At the PET-MAD-S 1.6 (machine-learned potential) level, ordered K$_{1.5}$Rb$_{0.5}$GeAs$_{2}$ [Cm] shows a bulk modulus of 21 GPa. According to PET-OMat-S (machine-learned potential), Ag6Au2Te3Se [R3] has a transverse speed of sound in a polycrystal of 0.922 km/s and an elastic Debye temperature of 106.1 K. According to PET-OMat-S+D3(BJ) (machine-learned potential), CaBaPBr [R3m] has a lowest optical phonon at the zone centre (negative if imaginary) of 69.43 cm⁻¹, a mean lattice thermal conductivity at 300 K of 1.726 W/(m K), a lattice thermal conductivity across the c axis at 300 K of 1.966 W/(m K), a lattice thermal conductivity along the c axis at 300 K of 1.244 W/(m K) and a mean lattice thermal conductivity at 300 K with a single isotope of each element of 1.735 W/(m K). At the HISS level, In$_{5}$NP$_{4}$ [R3m] (-3% [0001] uniaxial strain) shows a volume of 22.7 Å³ per atom. According to HSE06, MoNbZrN$_{3}$ [P6$_{3}$22] has a density of states within about 0.4 eV of the Fermi level of 0.223 states/eV per atom. According to r²SCAN, Pb2ZrNbO6 [R3m] has a density of states within about 0.2 eV of the Fermi level of 0.401 states/eV per atom. According to optB86b-vdW, ZnGeSe$_{3}$ [R-3] has a theoretical band gap of 0.00 eV. According to HSE06, AlNiMoTi [F-43m] has a volume of 13.9 Å³ per atom.